r2SCAN ΔSCF on r2SCAN+rVV10 geometries gives an O atom (bonded to C, and to 2 Mo of the surface; one of 2 alike) of intact adsorbed W(CO)6 on pristine Mo(110) (θ = 0.89 nm⁻²) (remark: its lab check passed, but had no case like this; partly dissociated, with a bond stretched by over 18%) a core-level O 1s binding energy (from the Fermi level, calibrated to one measured line) of 531.13 eV. HSE06 ΔSCF on r2SCAN+rVV10 geometries predicts that a surface O atom (bonded to 3 Al; 3.7 Å below the adsorbate-free surface's top heavy atom) beside intact adsorbed AlMe3 on amorphous Al2O3 with 7.2 F per nm² (coverage 0.90 per nm²) (remark: its lab check passed, but had no case like this; one small patch, and a learned potential made the glass; the surface is metastable, as it has a lower form; partly dissociated, with a bond stretched by over 18%; at best metastable, as a reacted form is lower; a bond of the surface opens) has a core-level O 1s binding energy (from the vacuum level of the adsorbate-free surface, calibrated to one measured line) of 537.47 eV and a core-level O 1s binding-energy shift (relative to the substrate's own line) of -0.25 eV. r2SCAN ΔSCF on r2SCAN+rVV10 geometries predicts that an O atom (in a molecule with no bond to the surface; bonded to H and C; accepting 2 H bonds from O, donating an H bond to O) of intact adsorbed BuOH on α-cristobalite SiO2(101) with 4.9 single silanols per nm² (coverage 0.61 per nm²) (remark: its lab check passed, but had no case like this) has a core-level O 1s binding energy (from the vacuum level of the adsorbate-free surface, calibrated to one measured line) of 538.77 eV, a core-level O 1s binding-energy shift (relative to the substrate's own line) of 0.80 eV, an initial-state part of the O 1s shift (relative to the substrate's own line) of 0.59 eV and a final-state (screening) part of the O 1s shift (relative to the substrate's own line) of 0.21 eV. RPBE ΔSCF on r2SCAN+rVV10 geometries predicts that a surface O atom (bonded to 3 Ti; accepting an H bond from N; 0.1 Å below the adsorbate-free surface's top heavy atom) beside reacted NEt3 (turned into C6H16N (with H from the slab, with no bond to the surface)) on TiN(111), with a full layer of O in the places of the next N, and H on one O in three (coverage 1.08 per nm²) (remark: its lab check passed, but had no case like this; an idealized termination; other products may be lower; the hole is probably overscreened in this small cell) has a core-level O 1s binding energy (from the Fermi level, calibrated to one measured line) of 530.34 eV. r2SCAN ΔSCF on r2SCAN+rVV10 geometries gives a surface O atom (bonded to Hf, and to Hf of the adsorbate; accepting an H bond from O; level with the adsorbate-free surface's top heavy atom) beside the adsorbed product of the step O-Hf(NMe2)3* → O-Hf(NMe2)(NMeCH2)* + HNMe2 (earlier: Hf(NMe2)4 binds at O-H and loses NMe2 as HNMe2) on hydroxylated monoclinic HfO<sub>2</sub>(-111) surface (2.3 terminal OH/nm², 2.3 bridging OH/nm²) (θ = 0.76 nm⁻²) (remark: its lab check passed, but had no case like this; the product may have lower forms) a core-level O 1s binding energy (from the vacuum level of the adsorbate-free surface, calibrated to one measured line) of 534.99 eV, a core-level O 1s binding-energy shift (relative to the substrate's own line) of -0.21 eV, an initial-state part of the O 1s shift (relative to the substrate's own line) of -0.27 eV and a final-state (screening) part of the O 1s shift (relative to the substrate's own line) of 0.06 eV. HSE06 ΔSCF on r2SCAN+rVV10 geometries gives an O atom (in C6H15O3Ti; bonded to C and Ti) of the adsorbed product of the step O-Ti(OiPr)3* + H2O → O-Ti(OH)(OiPr)2* + iPrOH (earlier: Ti(OiPr)4 binds at O-H and loses OiPr as iPrOH) on hydroxylated anatase TiO2(001), with 4.7 terminal OH per nm² (coverage 0.78 per nm²) (remark: its lab check passed, but had no case like this; the real surface's full reconstruction is left out; the product may have lower forms) a core-level O 1s binding energy (from the vacuum level of the adsorbate-free surface, calibrated to one measured line) of 536.62 eV and a core-level O 1s binding-energy shift (relative to the substrate's own line) of 0.87 eV. PBEsol ΔSCF on r2SCAN+rVV10 geometries gives an O atom (in C4H10AlO; bonded to C and Al, and to Ru of the surface) of reacted AlMe2(OiPr) (split into C4H10AlO (on Ru) and CH4 (with H from the slab, with no bond to the surface)) on H-covered Ru(0001) (θ = 1 ML, fcc sites) (θ = 0.99 nm⁻²) (remark: its lab check passed, but had no case like this; other products may be lower) a core-level O 1s binding energy (from the Fermi level, calibrated to one measured line) of 530.89 eV. PBEsol ΔSCF on r2SCAN+rVV10 geometries predicts that an O atom (in a molecule with no bond to the surface; bonded to C; accepting an H bond from N) of intact adsorbed acetic acid on (0001) face of beta-Si<sub>3</sub>N<sub>4</sub> bearing 6.0 NH<sub>2</sub> and 6.0 NH species per square nanometre (θ = 0.67 nm⁻²) (remark: its lab check passed, but had no case like this) has a core-level O 1s binding energy (from the vacuum level of the adsorbate-free surface, calibrated to one measured line) of 535.88 eV. r2SCAN ΔSCF on r2SCAN+rVV10 geometries predicts that a surface O atom (bonded to Ga, and to Ta of the adsorbate; 0.4 Å above the adsorbate-free surface's top heavy atom) beside intact adsorbed Ta(NMe2)5 on bare a-InGaZnO<sub>4</sub> (θ = 0.86 nm⁻²) (remark: its lab check passed, but had no case like this; one small patch, and a learned potential made the glass; partly dissociated, with a bond stretched by over 18%; at best metastable, as a reacted form is lower; a bond of the surface opens) has a core-level O 1s binding energy (from the vacuum level of the adsorbate-free surface, calibrated to one measured line) of 535.88 eV, a core-level O 1s binding-energy shift (relative to the substrate's own line) of -0.16 eV, an initial-state part of the O 1s shift (relative to the substrate's own line) of -0.21 eV and a final-state (screening) part of the O 1s shift (relative to the substrate's own line) of 0.05 eV. LAK ΔSCF on r2SCAN geometries gives an O atom (bonded to 2 W at 2.07 to 2.54 Å and 2 Zr at 2.09 to 2.18 Å; 1.7 Å into the orthorhombic Hf0.5Zr0.5O2 from the electrode's outer plane that the polarization points towards) in a stack of orthorhombic-phase Hf<sub>0.5</sub>Zr<sub>0.5</sub>O<sub>2</sub> layer contacted on both sides by W(001), with oxygen added at 6.0 atoms nm⁻² (remark: atoms' shifts narrowly missed their lab check; one small model of the interface; the stack has a lower, rebuilt form; the oxide's binding energies are probably too high) a core-level O 1s binding energy (from the Fermi level, calibrated to one measured line) of 530.58 eV. HSE06 ΔSCF on r2SCAN+rVV10 geometries gives an O atom (in CHO2; bonded to C, and to Mg of the surface; accepting an H bond from O; one of 2 alike) of reacted HCOOH (split into CHO2 (on Mg) and H (on O)) on clean MgO(100) (θ = 0.71 nm⁻²) (remark: other products may be lower) a core-level O 1s binding energy (from the vacuum level of the adsorbate-free surface, calibrated to one measured line) of 536.24 eV and a core-level O 1s binding-energy shift (relative to the substrate's own line) of 2.55 eV. HSE06 ΔSCF on r2SCAN+rVV10 geometries predicts that a surface O atom (bonded to 2 Zr, and to Si of the adsorbate; 0.1 Å above the adsorbate-free surface's top heavy atom) beside reacted SiHCl3 (split into Cl2HSi (on O and Zr) and Cl (on Zr)) on bare monoclinic ZrO2(-111) (coverage 0.75 per nm²) (remark: its lab check passed, but had no case like this; other products may be lower) has a core-level O 1s binding energy (from the vacuum level of the adsorbate-free surface, calibrated to one measured line) of 536.69 eV and a core-level O 1s binding-energy shift (relative to the substrate's own line) of 1.52 eV. PBEsol ΔSCF on r2SCAN+rVV10 geometries gives an O atom (in C5H9O2; bonded to H and C; donating an H bond to O) of reacted acetylacetone (enol) (turned into C5H9O2 (with H from the slab, on Si)) on H-terminated Si(100)-(2×1) (one H per dimer atom) (θ = 0.85 nm⁻²) (remark: other products may be lower) a core-level O 1s binding energy (from the vacuum level of the adsorbate-free surface, calibrated to one measured line) of 537.33 eV. r2SCAN ΔSCF predicts that an O atom (bonded to 3 Al at 1.78 to 1.91 Å; 5.0 Å into the amorphous Al2O3 from the electrode's outer plane) in a stack of Ru/a-Al<sub>2</sub>O<sub>3</sub>/Ru junction with (0001)-oriented electrodes (remark: atoms' shifts narrowly missed their lab check; one small model of the interface; the stack has a lower, rebuilt form; the oxide's binding energies are probably too high) has a core-level O 1s binding energy (from the Fermi level, calibrated to one measured line) of 531.04 eV.